Al$_{2}$Ga$_{2}$PAs$_{2}$Sb (P1)
functional: SCAN
remark: doubtful: it includes the strain energy of another functional's geometry
energy relative to the composition-weighted average of Ga$_{4}$PAs$_{2}$Sb and Al$_{4}$PAs$_{2}$Sb in their I$\bar{4}$ forms: 3.732 meV/atom